Ag-Cu-Al compound AgCu2Al (P3m1), 7.5 GPa / PBE+D3 / density of states within about 0.4 eV of the Fermi level: 0.252 states/eV per atom